Calculated properties

When interstitial H in non-crystalline In2O3 (180-atom sample no. 1, Fermi level at the conduction band minimum, against ½H2) is calculated with r²SCAN (remark: a learned potential made the glass; the activation energy is too high, to judge by measurements), the lowest formation energy plus long-range migration barrier (charge +1) is -0.61 eV. When oxygen vacancy (V_O) in amorphous indium gallium zinc oxide with In:Ga:Zn = 3:1:1 (168-atom sample no. 8, Fermi level at the conduction band minimum, against ½O2) is calculated with HSE06 (remark: a learned potential made the glass; not checked against measurements), the lowest formation energy plus long-range migration barrier (charge +2) is 2.70 eV. When missing oxygen atom in amorphous In-Ga oxide with an In-to-Ga atomic ratio of 1:5 (180-atom sample no. 5, Fermi level at the conduction band minimum, against ½O2) is calculated with DD-PBE0 (remark: a learned potential made the glass; not checked against measurements), the lowest formation energy plus long-range migration barrier (charge +2) is 5.57 eV. We ran DD-PBE0 on missing oxygen atom in amorphous In-Zn oxide with an In-to-Zn atomic ratio of 1:3 (mean over samples, Fermi level at the conduction band minimum, against ½O2) (remark: a learned potential made the glass; not checked against measurements) and found that its lowest formation energy plus long-range migration barrier (charge +2) is 3.70 eV.